crystal	case	method	remark	reaction energy (electronic) [eV]	reaction free energy at 200 °C with each gas at 1 bar [eV]	reaction free energy at 300 °C with each gas at 1 bar [eV]	reaction free energy at 400 °C with each gas at 1 bar [eV]
reaction Ni(EtCp)2(g) + Si2H6(g) → NiSi2(s) + 2 cyclo[C(CHCH3)CHCHCHCH](g) + 4 H2(g)	-	optB88-vdW//rev-vdW-DF2	this method missed its lab check, putting depositions too far uphill	0.13	-2.56	-3.03	-3.52
the reaction 3 MoO2Br2(g) + 2 Si2H6(g) → Mo(s) + 2 MoOBr3(g) + 4 SiO(g) + 6 H2(g)	-	optB88-vdW//rev-vdW-DF2	this method missed its lab check, putting depositions too far uphill	5.51	0.82	-0.09	-0.99
rhodium deposition via Rh(CH2CHCH2)(CO)2(g) + 4 O2(g) → Rh(s) + 5 CO2(g) + 5/2 H2(g)	-	r2SCAN+rVV10//rev-vdW-DF2	this method missed its lab check, putting depositions too far uphill	-16.86	-18.18	-18.40	-18.62
the reaction MoO2Cl2(g) + 9 SiH2I2(g) → MoSi2(s) + 2 SiI3OH(g) + 4 SiHI3(g) + SiCl2(g) + 6 H2(g)	-	rev-vdW-DF2	this method missed its lab check, putting depositions too far uphill	-3.17	-4.33	-4.57	-4.83
reaction Sc(acac)3(g) + SiH4(g) → ScSi(s) + 9/4 CH3C(O)CHCCH2(g) + 15/4 CO(g) + 23/4 H2(g)	acac: acetylacetonate	r2SCAN+rVV10//rev-vdW-DF2	this method missed its lab check, putting depositions too far uphill	15.94	7.73	6.29	4.85
reaction 1/2 [Cu(Me-amd)]2(g) → Cu(s) + 1/2 HMe-amd(g) + 1/2 CH3NC(CH3)NCH2(g)	HMe-amd: N,N'-dimethylacetamidine, Me-amd: N,N'-dimethylacetamidinate	rev-vdW-DF2	this method missed its lab check, putting depositions too far uphill	0.10	-0.41	-0.51	-0.61
reaction Ta((CH3)3CN)(N(CH3)2)3(g) + 3 [Al(CH3)2Cl]2(g) → Al3Ta(s) + 3 Al(CH3)Cl2(g) + CH3C(CH2)CH3(g) + 3 CH3NCH2(g) + 5/4 C2H4(g) + HCN(g) + 3/2 H2(g) + 11/2 CH4(g)	-	rev-vdW-DF2	this method missed its lab check, putting depositions too far uphill	8.13	-0.63	-2.27	-3.88
reaction Ti(CH3CH(CH3)O)4(g) + 9/2 [AlH(CH3)2]2(g) → Al3Ti(s) + 6 AlH2(CH3)(g) + 4 CH3C(CH3)O(g) + 4 CH3CHCH2(g) + 13/2 H2(g)	-	optB88-vdW//rev-vdW-DF2	this method missed its lab check, putting depositions too far uphill	18.05	6.02	3.93	1.87
reaction Pt(CH3)3Cp(g) + 8 N2H4(g) → Pt(s) + 8 HCN(g) + 7 H2(g) + 8 NH3(g)	-	rev-vdW-DF2	this method missed its lab check, putting depositions too far uphill	1.17	-10.47	-12.42	-14.39
reaction Ru(Me-amd)2(CO)2(g) + 10/3 O3(g) → Ru(s) + 6 CO2(g) + 4 HCN(g) + 7 H2(g)	Me-amd: N,N'-dimethylacetamidinate	RPBE//rev-vdW-DF2	this method missed its lab check, putting depositions too far uphill	-18.87	-28.36	-30.01	-31.66
reaction 2 WOF4(g) + B2H6(g) → W(s) + WO2F2(g) + 2 BF3(g) + 3 H2(g)	-	RPBE//rev-vdW-DF2	this method missed its lab check, putting depositions too far uphill	-2.52	-4.56	-4.92	-5.29
5 MoCl4 + 32 SiHCl3 → Mo5Si3 + 29 SiCl4 + 16 H2 (Mo5Si3 solid, all other species gaseous)	-	r2SCAN+rVV10//rev-vdW-DF2	this method missed its lab check, putting depositions too far uphill	-14.88	-16.03	-16.15	-16.29
reaction Ni(Me-amd)2(g) + 4 AlH3(N(CH3)3)(g) → NiAl3(s) + AlH2(Me-amd)(g) + CH3NC(CH3)NCH2(g) + 4 N(CH3)3(g) + 11/2 H2(g)	Me-amd: N,N'-dimethylacetamidinate	rev-vdW-DF2	this method missed its lab check, putting depositions too far uphill	-1.78	-6.06	-6.86	-7.67
reaction Zr(N(CH3)2)3Cp(g) + 39/8 [Al(CH3)2Cl]2(g) → ZrAl3(s) + 7/2 Al(CH3)2Cp(g) + 13/4 AlCl3(g) + 3 CH3NCH2(g) + 14 H2(g)	-	r2SCAN+rVV10//rev-vdW-DF2	this method missed its lab check, putting depositions too far uphill	20.17	7.21	5.08	2.94
reaction HfCpCl3(g) + SiHCl3(g) + 5 H2(g) → HfSi(s) + 5/2 C2H4(g) + 6 HCl(g)	-	optB88-vdW//rev-vdW-DF2	this method missed its lab check, putting depositions too far uphill	6.46	5.42	5.13	4.86
reaction Sc(Me-amd)Cp2(g) + 25/4 [AlH(CH3)2]2(g) → Al3Sc(s) + 2 AlCp(g) + 15/2 Al(CH3)3(g) + C2H4(g) + 2 HCN(g) + 13/2 H2(g) + 5/2 CH4(g)	Me-amd: N,N'-dimethylacetamidinate	rev-vdW-DF2	this method missed its lab check, putting depositions too far uphill	10.22	-0.08	-2.02	-3.96
the reaction NiCp(NO)(g) + 2 AlI3(g) + 4 H2(g) → NiAl(s) + AlCp(g) + 1/2 N2(g) + H2O(g) + 6 HI(g)	-	optB88-vdW//rev-vdW-DF2	this method missed its lab check, putting depositions too far uphill	2.83	1.67	1.43	1.19
reaction 8 Ti(CH3)Cl3(g) + SiCl4(g) + 4 H2(g) → TiSi(s) + 7 TiCl4(g) + 8 CH4(g)	-	r2SCAN+rVV10//rev-vdW-DF2	this method missed its lab check, putting depositions too far uphill	-8.58	-8.10	-8.15	-8.18
the reaction Ti(CH3CH(CH3)O)4(g) + 4 SiH3Cl(g) → TiSi2(s) + 4 CH3C(CH3)O(g) + 2 SiCl2(g) + 8 H2(g)	-	RPBE//rev-vdW-DF2	this method missed its lab check, putting depositions too far uphill	6.95	0.06	-1.17	-2.40
reaction Ni(EtCp)2(g) + 5 CH3CH(CH3)OH(g) → Ni(s) + 5 CH3C(CH3)O(g) + 7 C2H4(g)	-	RPBE//rev-vdW-DF2	this method missed its lab check, putting depositions too far uphill	2.92	-2.87	-3.92	-4.96
reaction Co(acac)2(g) + CH3OH(g) → Co(s) + 4 C2H4(g) + 2 CO2(g) + HCHO(g)	acac: acetylacetonate	r2SCAN+rVV10//rev-vdW-DF2	this method missed its lab check, putting depositions too far uphill	4.07	-0.04	-0.81	-1.56
reaction Cu(hfac)(cod)(g) + 2 AlH3(N(CH3)3)(g) → CuAl(s) + AlH2(hfac)(g) + cod(g) + 2 N(CH3)3(g) + 2 H2(g)	cod: 1,5-cyclooctadiene, hfac: hexafluoroacetylacetonate	RPBE//rev-vdW-DF2	this method missed its lab check, putting depositions too far uphill	-1.93	-3.99	-4.39	-4.78
reaction 3 Ni(iPr-amd)2(g) + AlCl3(g) + 3/2 H2(g) → Ni3Al(s) + 3 HiPr-amd(g) + 3 CH3CHCH2(g) + 3 CH3CCH(g) + 3 CH3CN(g) + 3 HCl(g) + 3 NH3(g)	HiPr-amd: N,N'-diisopropylacetamidine, iPr-amd: N,N'-diisopropylacetamidinate	r2SCAN+rVV10//rev-vdW-DF2	this method missed its lab check, putting depositions too far uphill	10.66	-0.79	-2.96	-5.12
reaction ZrCpCl3(g) + 11/2 SiHCl3(g) + 5/2 H2(g) → ZrSi2(s) + 7/2 SiCl4(g) + 5/2 C2H4(g) + 11/2 HCl(g)	-	RPBE//rev-vdW-DF2	this method missed its lab check, putting depositions too far uphill	5.10	3.83	3.52	3.22
reaction 12 HfCpCl3(g) + SiCl4(g) → Hf2Si(s) + 10 HfCl4(g) + 30 C2H2(g)	-	optB88-vdW//rev-vdW-DF2	this method missed its lab check, putting depositions too far uphill	73.46	48.95	44.47	39.96
reaction 2 Co(iPr-dad)2(g) + SiHCl3(g) → Co2Si(s) + 21/2 C2H4(g) + 8 HCN(g) + 3 CH4(g) + 3 HCl(g)	iPr-dad: 1,4-diisopropyl-1,4-diazabutadiene	optB88-vdW//rev-vdW-DF2	this method missed its lab check, putting depositions too far uphill	19.02	0.58	-2.84	-6.22
reaction Mo(N(CH3)2)4(g) + 5 NH3(g) → MoN(s) + 8 HCN(g) + 31/2 H2(g)	-	optB88-vdW//rev-vdW-DF2	this method missed its lab check, putting depositions too far uphill	15.57	0.92	-1.38	-3.72
the reaction Ir(CH2CHCHCH2)Cp(g) + 31/10 N2H4(g) → Ir(s) + 31/5 HCN(g) + 3 H2(g) + 14/5 CH4(g)	-	rev-vdW-DF2	this method missed its lab check, putting depositions too far uphill	2.62	-4.26	-5.43	-6.61
reaction Co(acac)2(g) + 5 SiH2Cl2(g) → CoSi2(s) + 3 SiCl2(g) + 3 C2H2(g) + 4 CO(g) + 7 H2(g) + 4 HCl(g)	acac: acetylacetonate	RPBE//rev-vdW-DF2	this method missed its lab check, putting depositions too far uphill	17.05	5.23	3.12	1.01